a-InGaZnO4 (cooling rate 270 K/ps), O atom (bonded to 1 Ga and 3 Zn at 1.89 to 2.10 Å), pristine, quenched model 8
functional: HSE06 on r²SCAN geometries
remark: such values missed their lab check; a learned potential made the glass
quadrupole coupling C_Q of ¹⁷O: -1.61 MHz